{"formula": "Bi2Sn2TeS4", "sg": "#8", "xc": "DFT-HSE06", "remark": "doubtful: it includes the strain energy of another functional's geometry", "mixing energy relative to Sn2Bi2Te5 and Sn2Bi2S5 in the Cm structure [meV atom⁻¹]": -0.969}
{"formula": "Bi2Sn2Te2S3", "sg": "#8", "xc": "DFT (LDA)", "remark": "doubtful: the cell and its end members may not have kept one structure", "mixing energy relative to Sn2Bi2Te5 and Sn2Bi2S5 in the Cm structure [meV atom⁻¹]": 36.52}
{"formula": "Bi2Sn2Te4S", "sg": "#8", "xc": "SevenNet-l3i5 (machine-learned potential)", "remark": "doubtful: the cell and its end members may not have kept one structure", "mixing energy relative to Sn2Bi2Te5 and Sn2Bi2S5 in the Cm structure [meV atom⁻¹]": 23.71}